Calculated properties

r²SCAN+rVV10 predicts that the reaction Ta-O + HF → Ta-F + H-O of one molecule with one Ta-O bond in Ta2O5 (amorphous) (IS, molecule beside a single 2.06 Å bond chosen for low ETS, 5 O around the attacked Ta and 2 Ta around the leaving O, whose other bond lies at 139° to this one) (remark: a learned potential made the glass; other bonds change too) has a net atomic charge on the attacked Ta (Bader) of 2.92 e, a Bader charge of the leaving oxygen of -1.14 e, a Bader charge of the molecule-derived F of -0.79 e and a q_Bader(transferred H) of 0.76 e. r²SCAN+rVV10 predicts that the reaction Ta-N + H2O → Ta-OH + H-N of one molecule with one Ta-N bond in amorphous Ta3N5 (at one 2.09 Å bond picked as typical, with the attacked Ta bonded to 5 N, and the leaving N to 4 Ta at angles of 97°, 99° and 148° to the bond, at the transition state) (remark: a learned potential made the glass; other bonds change too; the attacked bond doesn't fully break) has a net atomic charge on the attacked Ta (Bader) of 2.61 e, a Bader charge of the leaving nitrogen of -1.65 e, a Bader charge of the molecule-derived O of -1.28 e and a q_Bader(transferred H) of 0.54 e.